formula, space group, system, method, CBM depth below vacuum [eV]
(010)-oriented ordered In0.4Al0.6P0.8Sb0.2 surface, "Cm, no. 8", film thickness 6.1 Å, r2SCAN meta-GGA, 4.8